DFT results

formula	symmetry	case	functional	remark	electron affinity [eV]
MgCd2HgTe4	-	(11-20) film, about 9 Å thick, with Se for the outermost Te	r2SCAN	-	4.21
Po2Bi2S	R-3m	sheet, 2 layers	HSE06+D3	-	4.34
(010)-oriented CdCu2GeS3Se surface	Cm	3.9 Å thin film	r²SCAN+rVV10	-	4.05
indium(III) telluride (In2Te3)	R-3c	(0001) face, 10.0 Å thin film	HSE03	doubtful: this k-mesh is coarse for a metal	5.26
(11-20)-oriented HgCd4S2Se3 surface	R3m	6.4 Å thin film	TASK	-	3.49
(110)-oriented GaInAsSb surface	P2221	8.6 Å thin film	PBEsol+D3(BJ)	-	3.71
(001)-oriented InBiS3 surface	Pnma	6.5 Å thin film	PBEsol	-	4.19
(010)-oriented AlNaSe2 surface	C2/c	4.4 Å thin film	MS1	-	2.31
silver gallium telluride (AgGaTe2)	R3m	(11-20) face, 8.9 Å thin film	r2SCAN	-	4.27
ScIn4N5	I4/m	(100) surface, 14.6 Å film	r2SCAN	-	4.16
(11-20)-oriented PtKO6I surface	P312	7.8 Å thin film	HSE06	-	4.99
LiScPdSn	F-43m	(110) surface, 4.6 Å film	MGGAC	-	2.69
(100)-oriented Pb4Se3Te surface	Imm2	12.4 Å thin film	PBEsol	-	3.78
Li4BaAs2	R-3m	(10-11) surface, 11.4 Å film	WC	-	1.97
BiInS	C2/m	ultrathin sheet, 1 ML	r²SCAN+D3(BJ)+SOC	-	3.50
(010)-oriented CdLiRbS2 surface	C2/m	6.3 Å thin film	r²SCAN+D3(BJ)-ATM	-	2.93
W2Ta2S7Se	Cm	ultrathin sheet, number of layers: 2	HSE06+D3(BJ)	doubtful	5.71
(110)-oriented Ba2CdAsBi surface	Cmc21	13.7 Å thin film	HSE06	-	1.96
Cd4HgS4Se	R3m	(11-20) surface, 6.2 Å film	r2SCAN	-	4.14
YbBr2	Pnnm	(010) surface, 6.8 Å film	TASK	4f levels left out	0.62
(100)-oriented Zr2N2O surface	I4/mmm	10.0 Å thin film	r²SCAN+D3(BJ)-ATM	-	2.39
(110)-oriented Ge2Si3 surface	C2/c	film thickness: 14.0 Å, termination: H	HSEsol	-	3.47
(010)-oriented Au2RbPSe4 surface	I222	12.0 Å thin film	r2SCAN	-	3.52
AgMgRbTe2	-	(100) slab, ≈9 Å thick, Te → S substitution at the outermost Te sites	HSE06	-	2.40